Calculated properties

We ran DFT (PBEsol) on a neutral Co vacancy in CoAl (R-3m) (32-atom cell) (remark: doubtful) and found that its total spin moment ms of the cell is 8.873 μ_B.
We ran DFT (PBE) on As incorporated on the Se sublattice in orthorhombic AgTlSe (Pnma) (sublattice concentration 1/8) (remark: doubtful) and found that its total spin moment ms of the cell is 0.390 μ_B and its largest atomic spin magnetic moment is 0.073 μ_B.
When a neutral F interstitial in Mo2Se3Te (P3m1) (24-atom cell) is calculated with SCAN, the total spin moment ms of the cell is 0.911 μ_B and the largest atomic spin magnetic moment is 0.186 μ_B.
We ran DFT (PBEsol) on Si substituting for Al (site 2 of 2) in InAl2P3 (P3m1) (1 in 8) (remark: doubtful: the moment doesn't fit the electron count, so bands are partly filled on this k-mesh) and found that its total spin moment ms of the cell is 0.547 μ_B and its largest atomic spin magnetic moment is 0.060 μ_B.